Calculated properties

Na5BrI4 [I4/mmm], Te_I defect (site 2 of 2), substituted fraction x = 1/12 | DFT-LDA (remark: doubtful: it includes the strain energy of another functional's geometry) | energy of substitution: 3.23 eV
Hf6VBi2 [P31m], Cd_Bi defect, substituted fraction x = 1/6 | MACE-MPA-0 (machine-learned potential) | energy of substitution: 0.89 eV
LaVO4 [P2_1/c], As_O defect (site 1 of 4), substituted fraction x = 1/16 | HSE06 hybrid DFT | energy of substitution: 5.96 eV
MgHf2C [R3m], Si_C defect, substituted fraction x = 1/7 | r²SCAN+SOC (remark: doubtful: it includes the strain energy of another functional's geometry) | energy of substitution: 2.69 eV